{"formula": "bare AlN(10-10)", "case": "F atom (bonded to B, and to Al of the surface; one of 2 alike) of intact adsorbed BF3, coverage 1.08 per nm²", "xc": "PBEsol ΔSCF on r2SCAN+rVV10 geometries", "remark": "not checked against measurements; at best metastable, as a reacted form is lower; a bond of the surface opens", "F 1s core-level shift (CLS) from the line of F bound to B in gas-phase BF3 [eV]": -2.78}